DFT results

DFT-r2SCAN predicts that CoNi [P-6m2] has a density of 9.22 g/cm³, an energy above competing phases of 31 meV/atom, a cohesive energy of 4.68 eV/atom and a states at Fermi level of 0.92 per eV per atom.
r2SCAN+rVV10 predicts that HgZn2O3 [C2/c] has a density of 7.68 g/cm³, an energy above competing phases of 48 meV/atom and a cohesive energy of 3.32 eV/atom.